Calculations on trigonal Al₂BGaP₄ in P3m1 (biaxially strained by +1.5% in the (0001) plane) with PBEsol yield a strain energy of 4.856 meV/atom and an average in-plane stress (tensile positive) of 2.889 GPa.
Calculations on tetragonal GeSi₅ in I4̄m2 (-1% strain applied along the [110] axis) with r2SCAN yield a strain energy of 0.844 meV/atom and a σ_uniaxial (tensile > 0) of -1.293 GPa.
Calculations on tetragonal Ag₂GeHgTe₄ in I4̄ (ε_biax = +1.5% in the (001) plane, all other strains zero) with r2SCAN yield a strain energy of 3.968 meV/atom and an average in-plane stress (tensile positive) of 1.260 GPa.
With r²SCAN+D3(BJ), we obtain for trigonal PtS₃TeZr in P3m1 (ε_biax = +1% in the (0001) plane, all other strains zero) a strain energy of 2.430 meV/atom and an average in-plane stress (tensile positive) of 1.685 GPa.
Calculations on cubic magnesium peroxide (MgO₂) in Pa3̄ (biaxially strained by -1.5% in the (001) plane) with optB88-vdW yield a strain energy of 4.403 meV/atom and an average in-plane stress (tensile positive) of -4.616 GPa.
With r2SCAN, we obtain for Cu2ZnSnS4 in I-4 (+1% uniaxial strain along [001]) a strain energy of 0.334 meV/atom and a σ_uniaxial (tensile > 0) of 0.548 GPa.
Calculations on monoclinic PbSe₆Sn₅ in C2/m (shear strain of +1.2% between the [001] and [010] directions) with HSE06 yield a strain energy of 0.420 meV/atom and a τ_shear of 0.402 GPa.
Calculations on Cd3STe2 in Imm2 (-1% biaxial strain in the (001) plane) with r2SCAN yield a strain energy of 0.848 meV/atom and an average in-plane stress (tensile positive) of -0.432 GPa.
Calculations on pyroxene-type BiGaO₃ (uniaxially strained by +2.4% along [001], zero transverse strain) with r2SCAN yield a strain energy of 2.633 meV/atom and a σ_uniaxial (tensile > 0) of 2.485 GPa.
With r2SCAN, we obtain for monoclinic Cd₃SSe₃TeZn₂ in Cm (uniaxially strained by +2% along [010], zero transverse strain) a strain energy of 2.676 meV/atom and a σ_uniaxial (tensile > 0) of 1.590 GPa.
Calculations on Mg6SeTe5 in R3 (+2% biaxial strain in the (10-10) plane) with r2SCAN yield a strain energy of 4.950 meV/atom and an average in-plane stress (tensile positive) of 1.236 GPa.
Calculations on orthorhombic HgP₂ in Pna2₁ (-0.75% strain applied along the [001] axis) with r²SCAN+D4+SOC yield a strain energy of 0.275 meV/atom and a σ_uniaxial (tensile > 0) of -0.521 GPa.
With HSE06, we obtain for orthorhombic AsBaF in Cmcm (biaxially strained by +1% in the (001) plane) a strain energy of 1.521 meV/atom and an average in-plane stress (tensile positive) of 0.944 GPa.
With optB88-vdW, we obtain for ilmenite-type lithium niobate (biaxially strained by -1% in the (112̄0) plane) a strain energy of 1.132 meV/atom and an average in-plane stress (tensile positive) of -1.606 GPa.
Calculations on monoclinic HgSe₂TeZn₂ in Cm (shear strain of +2.25% between the [100] and [010] directions) with WC yield a strain energy of 0.784 meV/atom and a τ_shear of 0.464 GPa.
Calculations on InGaPAs in R3m (-3% biaxial strain in the (0001) plane) with MS-B86bl yield a strain energy of 19.95 meV/atom and an average in-plane stress (tensile positive) of -4.561 GPa.
Calculations on trigonal Al₂NP in P3m1 (biaxially strained by +0.5% in the (0001) plane) with PET-OMAD-S (machine-learned potential) yield a strain energy of 0.449 meV/atom and an average in-plane stress (tensile positive) of 0.956 GPa.
With r2SCAN, we obtain for tetragonal magnesium boron nitride (Mg₃BN₃) in P4/mmm (biaxially strained by +3% in the (001) plane) a strain energy of 15.58 meV/atom and an average in-plane stress (tensile positive) of 7.580 GPa.
Calculations on tetragonal ClO₃ScSr₂ in P4/nmm (+3% strain applied along the [110] axis) with SevenNet-l3i5+D3(BJ) (machine-learned potential) yield a strain energy of 6.741 meV/atom and a σ_uniaxial (tensile > 0) of 4.267 GPa.
Calculations on orthorhombic indium oxide (In₂O₃) in Pbcn (-1.5% strain applied along the [010] axis) with r2SCAN yield a strain energy of 1.849 meV/atom and a σ_uniaxial (tensile > 0) of -3.165 GPa.
Calculations on orthorhombic La₄O₄Se₃ in Amm2 (biaxially strained by -0.8% in the (010) plane) with PBEsol yield a strain energy of 1.242 meV/atom and an average in-plane stress (tensile positive) of -1.237 GPa.
Calculations on rhombohedral MgN₂Zr in R3̄m (ε_biax = +2% in the (0001) plane, all other strains zero) with MACE-MPA-0+D3(BJ) (machine-learned potential) yield a strain energy of 13.64 meV/atom and an average in-plane stress (tensile positive) of 9.294 GPa.
With rVV10, we obtain for rhombohedral ClHSZr in R3m (-1.2% strain applied along the [11̄00] axis) a strain energy of 1.183 meV/atom and a σ_uniaxial (tensile > 0) of -1.839 GPa.
With r2SCAN, we obtain for tetragonal AlInS₄Zn in I4̄ (biaxially strained by +3% in the (100) plane) a strain energy of 7.623 meV/atom and an average in-plane stress (tensile positive) of 1.728 GPa.
Calculations on triclinic Cd₄Hg₂S₄SeTe in P1 (biaxially strained by +3% in the (001) plane) with PBEsol yield a strain energy of 12.30 meV/atom and an average in-plane stress (tensile positive) of 2.438 GPa.
With PBEsol, we obtain for monoclinic As₂Cs₂Ga₂O in C2/m (shear strain of +4.5% between the [100] and [010] directions) a strain energy of 3.851 meV/atom and a τ_shear of 1.058 GPa.
With PET-OMat-S (machine-learned potential), we obtain for trigonal AsIn₄N₃ in P3m1 (uniaxially strained by -3.6% along [0001], zero transverse strain) a strain energy of 12.48 meV/atom and a σ_uniaxial (tensile > 0) of -5.990 GPa.
With WC, we obtain for CaF2 in Fm-3m (+0.75% uniaxial strain along [110]) a strain energy of 0.234 meV/atom and a σ_uniaxial (tensile > 0) of 0.728 GPa.
Calculations on tetragonal FrNbS₄Tl₂ in I4̄2m (uniaxially strained by +1.6% along [110], zero transverse strain) with r2SCAN yield a strain energy of 0.839 meV/atom and a σ_uniaxial (tensile > 0) of 0.507 GPa.
With PET-OMAD-S (machine-learned potential), we obtain for B19 MoRh (+2.4% strain applied along the [010] axis) a strain energy of 8.854 meV/atom and a σ_uniaxial (tensile > 0) of 8.491 GPa.
With r2SCAN, we obtain for tetragonal aluminum monoxycarbide (Al₂CO) in P4̄m2 (biaxially strained by +4.5% in the (001) plane) a strain energy of 32.23 meV/atom and an average in-plane stress (tensile positive) of 10.41 GPa.
With HSE06, we obtain for rhombohedral Pd₃Si₂ in R3̄m (biaxially strained by -2.4% in the (0001) plane) (remark: doubtful) a strain energy of 13.91 meV/atom.